First-principles data

We ran DFT (r2SCAN) on AgAsSeO$_{6}$ in P312 and found that its √⟨u_c²⟩ of O at 298 K is 0.101 angstrom and its r.m.s. amplitude of thermal vibration of O transverse to the c-axis at T = 298 K is 0.081 angstrom.

We ran DFT (r2SCAN) on Rb2PbO3 in Cmc21 and found that its root mean square displacement (RMSD) of Rb along the crystallographic a axis at 298 K is 0.136 angstrom, its √⟨u_b²⟩ of Rb at 298 K is 0.136 angstrom, its √⟨u_c²⟩ of Rb at 298 K is 0.152 angstrom, its root mean square displacement (RMSD) of Pb along the crystallographic a axis at 298 K is 0.112 angstrom, its √⟨u_b²⟩ of Pb at 298 K is 0.103 angstrom and its √⟨u_c²⟩ of Pb at 298 K is 0.081 angstrom.

When CuCd$_{2}$GaSe$_{4}$ in I-42m is calculated with r²SCAN+rVV10, the √⟨u_c²⟩ of Cu at 298 K is 0.146 angstrom, the r.m.s. amplitude of thermal vibration of Cu transverse to the c-axis at T = 298 K is 0.143 angstrom, the √⟨u_c²⟩ of Cd at 298 K is 0.128 angstrom, the r.m.s. amplitude of thermal vibration of Cd transverse to the c-axis at T = 298 K is 0.137 angstrom, the √⟨u_c²⟩ of Ga at 298 K is 0.107 angstrom and the r.m.s. amplitude of thermal vibration of Ga transverse to the c-axis at T = 298 K is 0.110 angstrom.

When CaNbF7 in P21/m is calculated with DFT (r2SCAN), the root mean square displacement (RMSD) of F along the crystallographic a axis at 298 K is 0.120 angstrom, the √⟨u_b²⟩ of F at 298 K is 0.133 angstrom and the √⟨u_c²⟩ of F at 298 K is 0.121 angstrom.

We ran r²SCAN+U on ZnNiAlO$_{4}$ in C2/c and found that its root mean square displacement (RMSD) of Zn along the crystallographic a axis at 298 K is 0.068 angstrom, its √⟨u_b²⟩ of Zn at 298 K is 0.067 angstrom, its √⟨u_c²⟩ of Zn at 298 K is 0.067 angstrom, its root mean square displacement (RMSD) of Ni along the crystallographic a axis at 298 K is 0.053 angstrom, its √⟨u_b²⟩ of Ni at 298 K is 0.052 angstrom and its √⟨u_c²⟩ of Ni at 298 K is 0.056 angstrom.

When YPt$_{2}$In in P6$_{3}$/mmc is calculated with DFT (r2SCAN), the √⟨u_c²⟩ of Y at 298 K is 0.075 angstrom, the r.m.s. amplitude of thermal vibration of Y transverse to the c-axis at T = 298 K is 0.083 angstrom, the √⟨u_c²⟩ of Pt at 298 K is 0.085 angstrom, the r.m.s. amplitude of thermal vibration of Pt transverse to the c-axis at T = 298 K is 0.084 angstrom, the √⟨u_c²⟩ of In at 298 K is 0.105 angstrom and the r.m.s. amplitude of thermal vibration of In transverse to the c-axis at T = 298 K is 0.078 angstrom.

We ran DFT (r2SCAN) on wurtz-kesterite Ag$_{2}$ZnSiS$_{4}$ and found that its root mean square displacement (RMSD) of Ag along the crystallographic a axis at 298 K is 0.151 angstrom, its √⟨u_b²⟩ of Ag at 298 K is 0.179 angstrom, its √⟨u_c²⟩ of Ag at 298 K is 0.166 angstrom, its root mean square displacement (RMSD) of Zn along the crystallographic a axis at 298 K is 0.120 angstrom, its √⟨u_b²⟩ of Zn at 298 K is 0.124 angstrom and its √⟨u_c²⟩ of Zn at 298 K is 0.123 angstrom.

When Sr$_{2}$MgBiSb in Cmc2$_{1}$ is calculated with r²SCAN+rVV10, the root mean square displacement (RMSD) of Sr along the crystallographic a axis at 298 K is 0.111 angstrom, the √⟨u_b²⟩ of Sr at 298 K is 0.126 angstrom, the √⟨u_c²⟩ of Sr at 298 K is 0.137 angstrom, the root mean square displacement (RMSD) of Mg along the crystallographic a axis at 298 K is 0.105 angstrom, the √⟨u_b²⟩ of Mg at 298 K is 0.119 angstrom and the √⟨u_c²⟩ of Mg at 298 K is 0.133 angstrom.

When BaHf2O5 in C2/m is calculated with DFT (r2SCAN), the root mean square displacement (RMSD) of Ba along the crystallographic a axis at 298 K is 0.132 angstrom, the √⟨u_b²⟩ of Ba at 298 K is 0.078 angstrom, the √⟨u_c²⟩ of Ba at 298 K is 0.096 angstrom, the root mean square displacement (RMSD) of Hf along the crystallographic a axis at 298 K is 0.063 angstrom, the √⟨u_b²⟩ of Hf at 298 K is 0.056 angstrom and the √⟨u_c²⟩ of Hf at 298 K is 0.068 angstrom.

We ran DFT (r2SCAN) on Sr5CaO6 in C2/m and found that its root mean square displacement (RMSD) of Sr along the crystallographic a axis at 298 K is 0.076 angstrom, its √⟨u_b²⟩ of Sr at 298 K is 0.076 angstrom, its √⟨u_c²⟩ of Sr at 298 K is 0.076 angstrom, its root mean square displacement (RMSD) of Ca along the crystallographic a axis at 298 K is 0.082 angstrom, its √⟨u_b²⟩ of Ca at 298 K is 0.082 angstrom and its √⟨u_c²⟩ of Ca at 298 K is 0.081 angstrom.

We ran DFT (r2SCAN) on ScAgGe in P-62m and found that its √⟨u_c²⟩ of Sc at 298 K is 0.081 angstrom, its r.m.s. amplitude of thermal vibration of Sc transverse to the c-axis at T = 298 K is 0.082 angstrom, its √⟨u_c²⟩ of Ag at 298 K is 0.102 angstrom, its r.m.s. amplitude of thermal vibration of Ag transverse to the c-axis at T = 298 K is 0.085 angstrom, its √⟨u_c²⟩ of Ge at 298 K is 0.077 angstrom and its r.m.s. amplitude of thermal vibration of Ge transverse to the c-axis at T = 298 K is 0.080 angstrom.

When Cu$_{3}$TaSe$_{3}$S in R3m is calculated with DFT (r2SCAN), the √⟨u_c²⟩ of Cu at 298 K is 0.124 angstrom, the r.m.s. amplitude of thermal vibration of Cu transverse to the c-axis at T = 298 K is 0.119 angstrom, the √⟨u_c²⟩ of Ta at 298 K is 0.082 angstrom, the r.m.s. amplitude of thermal vibration of Ta transverse to the c-axis at T = 298 K is 0.080 angstrom, the √⟨u_c²⟩ of Se at 298 K is 0.106 angstrom and the r.m.s. amplitude of thermal vibration of Se transverse to the c-axis at T = 298 K is 0.098 angstrom.

When perovskite PrGaO$_{3}$ is calculated with DFT (r2SCAN), the root mean square displacement (RMSD) of O along the crystallographic a axis at 298 K is 0.079 angstrom, the √⟨u_b²⟩ of O at 298 K is 0.076 angstrom and the √⟨u_c²⟩ of O at 298 K is 0.075 angstrom.

We ran DFT (r2SCAN) on Dy$_{3}$CuGeS$_{7}$ in P6$_{3}$ and found that its √⟨u_c²⟩ of S at 298 K is 0.094 angstrom and its r.m.s. amplitude of thermal vibration of S transverse to the c-axis at T = 298 K is 0.085 angstrom.

We ran DFT (r2SCAN) on TiBaOF4 in Pbcm, #57 and found that its root mean square displacement (RMSD) of Ba along the crystallographic a axis at 298 K is 0.111 angstrom, its √⟨u_b²⟩ of Ba at 298 K is 0.095 angstrom, its √⟨u_c²⟩ of Ba at 298 K is 0.104 angstrom, its root mean square displacement (RMSD) of Ti along the crystallographic a axis at 298 K is 0.095 angstrom, its √⟨u_b²⟩ of Ti at 298 K is 0.077 angstrom and its √⟨u_c²⟩ of Ti at 298 K is 0.076 angstrom.

When SrCrO$_{4}$ in P2$_{1}$/c is calculated with DFT (r2SCAN), the root mean square displacement (RMSD) of Sr along the crystallographic a axis at 298 K is 0.101 angstrom, the √⟨u_b²⟩ of Sr at 298 K is 0.095 angstrom, the √⟨u_c²⟩ of Sr at 298 K is 0.095 angstrom, the root mean square displacement (RMSD) of Cr along the crystallographic a axis at 298 K is 0.085 angstrom, the √⟨u_b²⟩ of Cr at 298 K is 0.086 angstrom and the √⟨u_c²⟩ of Cr at 298 K is 0.086 angstrom.

When CsCd(NO$_{2}$)$_{3}$ in R3 is calculated with DFT (r2SCAN), the √⟨u_c²⟩ of O at 298 K is 0.165 angstrom and the r.m.s. amplitude of thermal vibration of O transverse to the c-axis at T = 298 K is 0.163 angstrom.

We ran DFT (r2SCAN) on Li$_{2}$CeP$_{2}$ in P-3m1 and found that its √⟨u_c²⟩ of Li at 298 K is 0.115 angstrom, its r.m.s. amplitude of thermal vibration of Li transverse to the c-axis at T = 298 K is 0.125 angstrom, its √⟨u_c²⟩ of Ce at 298 K is 0.085 angstrom, its r.m.s. amplitude of thermal vibration of Ce transverse to the c-axis at T = 298 K is 0.071 angstrom, its √⟨u_c²⟩ of P at 298 K is 0.088 angstrom and its r.m.s. amplitude of thermal vibration of P transverse to the c-axis at T = 298 K is 0.086 angstrom.

We ran DFT (r2SCAN) on Ca$_{2}$CuO$_{2}$F$_{2}$ in I4/mmm and found that its √⟨u_c²⟩ of Ca at 298 K is 0.083 angstrom, its r.m.s. amplitude of thermal vibration of Ca transverse to the c-axis at T = 298 K is 0.081 angstrom, its √⟨u_c²⟩ of Cu at 298 K is 0.084 angstrom, its r.m.s. amplitude of thermal vibration of Cu transverse to the c-axis at T = 298 K is 0.060 angstrom, its √⟨u_c²⟩ of O at 298 K is 0.109 angstrom and its r.m.s. amplitude of thermal vibration of O transverse to the c-axis at T = 298 K is 0.079 angstrom.

We ran DFT (r2SCAN) on Nd$_{2}$MgRuO$_{6}$ in P2$_{1}$/c and found that its root mean square displacement (RMSD) of Nd along the crystallographic a axis at 298 K is 0.077 angstrom, its √⟨u_b²⟩ of Nd at 298 K is 0.079 angstrom, its √⟨u_c²⟩ of Nd at 298 K is 0.078 angstrom, its root mean square displacement (RMSD) of Mg along the crystallographic a axis at 298 K is 0.071 angstrom, its √⟨u_b²⟩ of Mg at 298 K is 0.077 angstrom and its √⟨u_c²⟩ of Mg at 298 K is 0.072 angstrom.

We ran DFT (r2SCAN) on Ca$_{7}$H$_{12}$Cl$_{2}$ in P-6 and found that its √⟨u_c²⟩ of Ca at 298 K is 0.089 angstrom, its r.m.s. amplitude of thermal vibration of Ca transverse to the c-axis at T = 298 K is 0.091 angstrom, its √⟨u_c²⟩ of H at 298 K is 0.154 angstrom, its r.m.s. amplitude of thermal vibration of H transverse to the c-axis at T = 298 K is 0.153 angstrom, its √⟨u_c²⟩ of Cl at 298 K is 0.095 angstrom and its r.m.s. amplitude of thermal vibration of Cl transverse to the c-axis at T = 298 K is 0.101 angstrom.

When BaY$_{2}$NiO$_{5}$ in Immm is calculated with r²SCAN+U, the root mean square displacement (RMSD) of Ba along the crystallographic a axis at 298 K is 0.109 angstrom, the √⟨u_b²⟩ of Ba at 298 K is 0.080 angstrom, the √⟨u_c²⟩ of Ba at 298 K is 0.085 angstrom, the root mean square displacement (RMSD) of Y along the crystallographic a axis at 298 K is 0.066 angstrom, the √⟨u_b²⟩ of Y at 298 K is 0.062 angstrom and the √⟨u_c²⟩ of Y at 298 K is 0.058 angstrom.

We ran DFT (r2SCAN) on LaAl(BO$_{3}$)$_{2}$ in R-3 and found that its √⟨u_c²⟩ of O at 298 K is 0.103 angstrom and its r.m.s. amplitude of thermal vibration of O transverse to the c-axis at T = 298 K is 0.084 angstrom.

We ran DFT (r2SCAN) on Ba$_{2}$ZnSc(BO$_{3}$)$_{3}$ in P-1 and found that its root mean square displacement (RMSD) of Ba along the crystallographic a axis at 298 K is 0.084 angstrom, its √⟨u_b²⟩ of Ba at 298 K is 0.094 angstrom, its √⟨u_c²⟩ of Ba at 298 K is 0.092 angstrom, its root mean square displacement (RMSD) of Zn along the crystallographic a axis at 298 K is 0.101 angstrom, its √⟨u_b²⟩ of Zn at 298 K is 0.103 angstrom and its √⟨u_c²⟩ of Zn at 298 K is 0.085 angstrom.